Q: What does r2SCAN give for ScFe$_2$Si$_2$ [Pbcm] (at T = 300 K)?
A: The lattice contribution to the thermal conductivity is 16 W/(m K), the monoisotopic lattice thermal conductivity is 16 W/(m K), the κ$_L$ at 100 nm grain size is 10 W/(m K), the lattice heat diffusivity is 5.8 mm²/s, the isochoric volumetric heat capacity is 2.71 MJ/(m³ K) and the heat-capacity-weighted anharmonic linewidth-to-frequency ratio in percent is 0.52.

Task: estimate the r2SCAN with spin–orbit coupling result for p-type transport in Bi$_3$O$_3$(AsO$_4$) [R3m].
Answer: Seebeck coefficient at 600 K and a carrier concentration of 1e+18 cm⁻³ 787 μV/K, Seebeck coefficient at 600 K and a carrier concentration of 1e+19 cm⁻³ 589 μV/K, Seebeck coefficient at 600 K and a carrier concentration of 1e+20 cm⁻³ 390 μV/K and Seebeck coefficient at 600 K and a carrier concentration of 1e+21 cm⁻³ 192 μV/K

Q: What does r2SCAN give for SrAl$_2$O(BO$_3$)$_2$ [R-3c]?
A: The energy above hull (E$_{hull}$) is 22 meV per atom, the atomisation energy per atom is 6.50 eV atom⁻¹ and the ρ$_{calc}$ is 2.73 g cm⁻³.

Task: estimate the HSE06 with spin–orbit coupling result for free carriers (electrons) in barium metatitanate [P2$_1$/m].
Answer: Seebeck coefficient at 300 K and a carrier concentration of 1e+18 cm⁻³ -444 μV/K, Seebeck coefficient at 300 K and a carrier concentration of 1e+19 cm⁻³ -250 μV/K, Seebeck coefficient at 300 K and a carrier concentration of 1e+20 cm⁻³ -96 μV/K and Seebeck coefficient at 300 K and a carrier concentration of 1e+21 cm⁻³ -58 μV/K